| compound | symmetry | system | experimental value | method | remark | work function [eV] |
|---|---|---|---|---|---|---|
| AgPt$_4$ | C2/m, monoclinic | (0 0 1)-oriented surface, 6.0 Å thick | - | TASK | - | 5.81 |
| CoLaSb$_2$ | P4/nmm, tetragonal | (1 0 1)-oriented surface, 11.9 Å thick | - | DFT-PBEsol | - | 4.21 |
| NiCO5 | P1 | sheet, 2 layers | - | r2SCAN+rVV10 | doubtful: the run may have ended in a false, metastable or unconverged electronic or spin state | 5.71 |
| VWFe2 | P4/mmm | (110) surface, 7.8 Å film | - | DFT-HSE06 | - | 4.73 |
| VTi$_2$Ge$_2$ | P4/mbm, tetragonal | (1 0 1)-oriented surface, 6.2 Å thick | - | DFT-r2SCAN | - | 4.05 |
| Fe5Ge | P-3m1 | (11-20) surface, 6.0 Å film | - | SOGGA | - | 4.87 |
| Ni$_5$Si$_2$ | Cccm, orthorhombic | (0 1 0)-oriented surface, 11.0 Å thick | - | HSE03 | - | 4.28 |
| Fe3Co2Ni | P4mm | (110) surface, 3.5 Å film | - | DFT-PBEsol | - | 4.70 |
| Cu$_5$Co$_2$ | I4/mmm, tetragonal | (1 1 0)-oriented surface, 8.8 Å thick | - | r2SCAN+rVV10 | - | 4.55 |
| bcc vanadium | - | (0 0 1)-oriented surface, 5.9 Å thick | V (bcc, Im-3m): work function = 4.3 eV (photoelectric emission) | DFT-PBEsol | - | 3.82 |
| Al$_3$Pd$_2$PtZr$_3$ | P-62m, hexagonal | (10-10)-oriented surface, 17.9 Å thick | - | DFT-r2SCAN | - | 3.59 |
| SnZrSe$_4$ | C2/m, monoclinic | freestanding sheet, thickness 1 layer | - | r2SCAN+rVV10 | doubtful | 6.17 |
| CoPt3Ni2 | Cmmm | (010) surface, 5.7 Å film | - | DFT-PBEsol | - | 5.38 |
| Cu$_3$NiCo$_3$ | Imm2, orthorhombic | (0 1 0)-oriented surface, 3.5 Å thick | - | DFT-r2SCAN | - | 4.59 |
| PtPdGe | P3m1, trigonal | (11-20)-oriented surface, 6.1 Å thick | - | DFT-HSE06 | - | 4.76 |
| Ru$_3$Ta | R-3m, rhombohedral | (0001)-oriented surface, 21.9 Å thick | - | r2SCAN+SOC | - | 4.60 |
| GaPdSrBa | R3m, rhombohedral | (11-20)-oriented surface, 8.9 Å thick | - | DFT-r2SCAN | - | 2.78 |
| ZrNiSi | P63mc | (11-20) surface, 6.0 Å film | - | DFT-r2SCAN | doubtful: the cells may differ in a second way, such as a distortion that only some of them made, so their differences needn't come from the stated change | 4.31 |
| RuCoNi2 | P-6m2 | (11-20) surface, 5.1 Å film | - | HISS | doubtful: the run may have ended in a false, metastable or unconverged electronic or spin state | 4.28 |
| Ti$_3$HfAs$_2$P$_2$ | P3m1, trigonal | (11-20)-oriented surface, 5.3 Å thick | - | DFT-HSE06 | - | 4.28 |
| TiTaCu | P4/nmm | (100) surface, 8.0 Å film | - | DFT-r2SCAN | - | 3.61 |
| Pd$_2$Te$_2$SeS | P3m1, trigonal | freestanding sheet, thickness of 3 layers | - | rev-vdW-DF2 | doubtful | 6.11 |
| ZnBa$_4$O | Cmcm, orthorhombic | (1 0 0)-oriented surface, 10.2 Å thick | - | N12 | - | 2.00 |
| Rh5Zn | P4/mmm | (101) surface, 7.8 Å film | - | HSE12s | - | 4.46 |
| Bi$_2$Mn$_2$Ba | I4/mmm, tetragonal | (1 0 0)-oriented surface, 9.1 Å thick | - | DFT-HSE06 | not the ground state | 3.65 |
| CsCl-type neptunium arsenide | Pm-3m, cubic | (1 1 0)-oriented surface, 9.7 Å thick | - | MS-PBEl | - | 3.65 |
| Zr2Ti2N3 | C2/m | (001) surface, 10.2 Å film | - | r2SCAN+rVV10+SOC | - | 3.66 |
| MgHf2C | R-3m | (11-20) surface, 8.1 Å film | - | DFT-r2SCAN | - | 3.40 |
| Ta5Pt | C2/m | (100) surface, 19.3 Å film | - | DFT-r2SCAN | - | 4.14 |
| CoNiCu3 | I4mm | (110) surface, 5.3 Å film | - | DFT-HSE06 | doubtful: the cells may be in different spin or electronic states, so their differences needn't come from the stated change | 4.32 |
| IrRu$_5$ | P-62m, hexagonal | (10-10)-oriented surface, 8.1 Å thick | - | SCAN+rVV10 | - | 4.51 |
| Co$_2$Fe$_3$Mn$_2$ | - | film, in (110) orientation,, approximately 11 Å thick, indexed in the ordered unit cell, with Pt on the outermost Co sites | - | DFT-HSE06 | doubtful | 4.65 |